Simulation summary

When Mo3Ru2Cu3 (R32) is calculated with MACE-MPA-0 (machine-learned potential), the elastic constant C44 is 80.69 GPa, the Poisson's ratio (Hill average) is 0.386, the longitudinal speed of sound in a polycrystal is 5.644 km/s, the transverse speed of sound in a polycrystal is 2.431 km/s and the elastic Debye temperature is 338.4 K.